Simulation summary

LAK predicts that MoNbSe2Te2 [P3m1] has an electronic density of states near the Fermi level (within about 0.2 eV) of 0.509 states/eV per atom.

GGA-PBE gives PdTe [R-3m] (lattice fixed to that of PtTe) an electronic density of states near the Fermi level (within about 0.2 eV) of 0.516 states/eV per atom and a ⟨v_F⟩ of 7.313 10⁵ m/s.

SCAN gives L12 Pt3Zn (lattice fixed to that of Pt3Ag) an electronic density of states near the Fermi level (within about 0.2 eV) of 0.782 states/eV per atom.

optB88-vdW gives ordered BaSi1.5Ge0.5 [Imm2] (under uniaxial strain of +3% in the [010] direction, other dimensions fixed) an electronic density of states near the Fermi level (within about 0.2 eV) of 0.337 states/eV per atom, an E(ε) − E(0) of 5.385 meV/atom and a tension-positive uniaxial stress of 2.032 GPa.

r2SCAN+rVV10 gives CoNiSi2 [P2_1] an electronic density of states near the Fermi level (within about 0.2 eV) of 0.400 states/eV per atom.

rev-vdW-DF2 gives ReMoSe4 [P-6m2] an electronic density of states near the Fermi level (within about 0.2 eV) of 0.595 states/eV per atom, a DOS spin polarization near E_F of 9.55 % and a highest spin moment of any atom of 0.286 Bohr magnetons.

GGA-PBEsol predicts that LuWAs3 [R-3c] (external pressure of 8 GPa) has an electronic density of states near the Fermi level (within about 0.2 eV) of 0.657 states/eV per atom.

GGA-PBE predicts that LiCo2GaO4 [C2/m] (remark: doubtful) has an electronic density of states near the Fermi level (within about 0.2 eV) of 0.083 states/eV per atom.

WC predicts that NbMn2Al [Fm-3m] (on the lattice of VMn2Al) has an electronic density of states near the Fermi level (within about 0.2 eV) of 0.768 states/eV per atom, a ⟨v_F⟩ of 2.662 10⁵ m/s, a DOS spin polarization near E_F of -71.78 % and a highest spin moment of any atom of 1.022 Bohr magnetons.

GGA-PBE predicts that Sn3SiGe4 [P-43m] (+1.6% biaxial strain in the (001) plane) has an electronic density of states near the Fermi level (within about 0.2 eV) of 0.044 states/eV per atom, an E(ε) − E(0) of 3.656 meV/atom and a mean biaxial stress (tension positive) of 1.355 GPa.

GGA-PBE predicts that Zr4CN3 [Pm-3m] (+1.2% biaxial strain in the (001) plane) has an electronic density of states near the Fermi level (within about 0.2 eV) of 0.296 states/eV per atom.

GGA-PBE predicts that Pd2Ni2AuIn5 [Pm] (+2% biaxial strain parallel to (001), zero out-of-plane strain) (remark: doubtful) has an electronic density of states near the Fermi level (within about 0.2 eV) of 0.423 states/eV per atom.

GGA-PBE predicts that a sheet of NbSnSSe3 has an electronic density of states near the Fermi level (within about 0.2 eV) of 0.411 states/eV per atom.

DFT-LDA gives C15 ScAl2 [Fd-3m] an electronic density of states near the Fermi level (within about 0.2 eV) of 0.593 states/eV per atom, a G_H of 79.82 GPa, a Young's modulus (Voigt–Reuss–Hill average) of 188.5 GPa, a C11 of 213.8 GPa, a C12 of 40.63 GPa and a C44 of 75.60 GPa.

r²SCAN predicts that LiZrNbCu [Pmm2] has an electronic density of states near the Fermi level (within about 0.2 eV) of 0.708 states/eV per atom.

GGA-PBE gives ScNi5 [P6/mmm] (-1.6% strain applied along the [0001] axis) an electronic density of states near the Fermi level (within about 0.2 eV) of 0.984 states/eV per atom, a DOS spin polarization near E_F of -27.04 %, a highest spin moment of any atom of 0.398 Bohr magnetons, an E(ε) − E(0) of 3.143 meV/atom and a tension-positive uniaxial stress of -4.641 GPa.

GGA-PBE predicts that NbMoN2 [P-3m1] (biaxial ε_∥ = +1%, (0001) plane) has an electronic density of states near the Fermi level (within about 0.2 eV) of 0.406 states/eV per atom and a ⟨v_F⟩ of 5.775 10⁵ m/s.

TPSS gives NiCu5 [C2/m] (+2% biaxial strain parallel to (001), zero out-of-plane strain) an electronic density of states near the Fermi level (within about 0.2 eV) of 0.424 states/eV per atom.

DFT-LDA gives TaReS2Se2 [P3m1] an electronic density of states near the Fermi level (within about 0.2 eV) of 0.760 states/eV per atom.

GGA-PBEsol predicts that WNbS4 [P-6m2] has an electronic density of states near the Fermi level (within about 0.2 eV) of 0.422 states/eV per atom.

GGA-PBE gives YAuAs2 [P4/nmm] (lattice fixed to that of YCuAs2) an electronic density of states near the Fermi level (within about 0.2 eV) of 0.285 states/eV per atom.

GGA-PBEsol predicts that ZrTiN2 [P4/mmm] (+2.25% biaxial strain in the (100) plane, other dimensions held) has an electronic density of states near the Fermi level (within about 0.2 eV) of 0.431 states/eV per atom, a ⟨v_F⟩ of 7.089 10⁵ m/s, an E(ε) − E(0) of 21.30 meV/atom and a mean biaxial stress (tension positive) of 13.41 GPa.

r²SCAN predicts that ZrTiVN3 [P3m1] (-1.6% strain applied along the [1-100] axis) has an electronic density of states near the Fermi level (within about 0.2 eV) of 0.490 states/eV per atom, an E(ε) − E(0) of 3.207 meV/atom and a tension-positive uniaxial stress of -6.252 GPa.

GGA-PBE gives MgCuO2 [Cm] an electronic density of states near the Fermi level (within about 0.2 eV) of 0.677 states/eV per atom, a DOS spin polarization near E_F of -77.56 % and a highest spin moment of any atom of 0.604 Bohr magnetons.

r²SCAN gives ordered Hf0.75Ti0.25N [Pm-3m] (lattice fixed to that of Hf3ZrN4) an electronic density of states near the Fermi level (within about 0.2 eV) of 0.384 states/eV per atom.

GGA-PBEsol predicts that NiY2O4 [I4/mmm] has an electronic density of states near the Fermi level (within about 0.2 eV) of 0.230 states/eV per atom, a DOS spin polarization near E_F of -59.91 % and a highest spin moment of any atom of 0.391 Bohr magnetons.

LDA+SOC gives GaB2N2Sb [Cm] an electronic density of states near the Fermi level (within about 0.2 eV) of 0.302 states/eV per atom.

GGA-PBEsol predicts that Pd3Au2InSn2 [Pmm2] has an electronic density of states near the Fermi level (within about 0.2 eV) of 0.337 states/eV per atom.

r²SCAN predicts that HgZnGaSb2 [P2/m] has an electronic density of states near the Fermi level (within about 0.2 eV) of 0.390 states/eV per atom.

r²SCAN gives KGdIr2S6 [P4/mmm] an electronic density of states near the Fermi level (within about 0.2 eV) of 0.768 states/eV per atom and a DOS spin polarization near E_F of 2.76 %.

BLYP predicts that CaBi2 [Cmcm] (remark: doubtful) has an electronic density of states near the Fermi level (within about 0.2 eV) of 0.426 states/eV per atom.

r²SCAN gives AuGaSe2 [P3m1] an electronic density of states near the Fermi level (within about 0.2 eV) of 0.211 states/eV per atom and a ⟨v_F⟩ of 3.760 10⁵ m/s.